Simulation summary

Compound, Space group, Case, Method, Remark, Energy of formation [eV]
NbWSi₄, Cmmm, "point defect v_Nb⁰, vs. pure elements, 36 atoms/cell", PET-OMat-S (machine-learned potential), -, 4.0
Mo3SnS8, P-6m2, "neutral Mo vacancy (site 2 of 2), 36-atom cell, from the pure elements", PET-OMAD-S (machine-learned potential), doubtful: it includes the strain energy of another functional's geometry, 6.3